With DFT (r2SCAN), we obtain for W5Te8 (C2/m, No. 12) a shortest bond length from W to its first coordination sphere of 2.649 Å and a maximum distance from W to its first-shell neighbors of 3.034 Å.
With DFT (r2SCAN), we obtain for Ta6W (C2/m, No. 12) a shortest bond length from W to its first coordination sphere of 2.782 Å and a maximum distance from W to its first-shell neighbors of 2.805 Å.
Calculations on Nb2MoWSe8 (Pm, No. 6) (+2% biaxial strain in (001), no Poisson relaxation) with r2SCAN+D3(BJ) yield a shortest bond length from W to its first coordination sphere of 2.551 Å and a maximum distance from W to its first-shell neighbors of 2.562 Å.
With DFT (r2SCAN), we obtain for W2MoCo2Ni7 (C2/m, No. 12) a shortest bond length from W to its first coordination sphere of 2.457 Å and a maximum distance from W to its first-shell neighbors of 2.659 Å.
With r2SCAN+D3(BJ), we obtain for NbW2S5Te (Cm, No. 8) a shortest bond length from W to its first coordination sphere of 2.389 Å and a maximum distance from W to its first-shell neighbors of 2.720 Å.
With DFT (r2SCAN), we obtain for WMo6 (C2/m, No. 12) a shortest bond length from W to its first coordination sphere of 2.736 Å and a maximum distance from W to its first-shell neighbors of 2.737 Å.
Calculations on Ca2W2N5 (C2/m, No. 12) with DFT (r2SCAN) yield a shortest bond length from W to its first coordination sphere of 1.778 Å and a maximum distance from W to its first-shell neighbors of 2.134 Å.